Computed values

WC predicts that Au₃Cu₃Pt₂ [P2/c, No. 13] (superlattice with 2/2 periodicity) has a DOS within ~0.4 eV of E_F of 0.396 states/eV per atom. GGA-PBEsol gives ordered Sc₂Zr₀.₅Ti₀.₅O [P3̄m1, No. 164] (superlattice with 2/2 periodicity) a DOS within ~0.4 eV of E_F of 0.911 states/eV per atom. HSE gives ordered Pd₂AgAl₀.₅Ga₀.₅ [Pmmm, No. 47] (superlattice with 2/2 periodicity) a DOS within ~0.4 eV of E_F of 0.253 states/eV per atom. GGA-PBEsol predicts that C15 NbCo2 [Fd-3m] has a DOS within ~0.4 eV of E_F of 1.523 states/eV per atom. vdW-DF2 predicts that PdAg₂Ba [Cmcm, No. 63] has a DOS within ~0.4 eV of E_F of 0.386 states/eV per atom. HSE predicts that Pt₃Ni₃Ti₄ [Amm2, No. 38] (superlattice with 1/1 periodicity) has a DOS within ~0.4 eV of E_F of 0.442 states/eV per atom. GGA-PBEsol gives Cr₂P [Fm3̄m, No. 225] a DOS within ~0.4 eV of E_F of 1.210 states/eV per atom, a spin polarisation near the Fermi level of 41.84 %, a maximum local spin moment of 1.621 μB, a MAE (positive for easy axis) of 0.000 meV atom⁻¹, a magnetocrystalline anisotropy energy density (positive for an easy axis) of 0.000 MJ/m³ and an orbital magnetic moment of the most magnetic element of -0.008 μB. GGA-PBEsol gives TaTeS₃ [Ama2, No. 40] a DOS within ~0.4 eV of E_F of 0.307 states/eV per atom.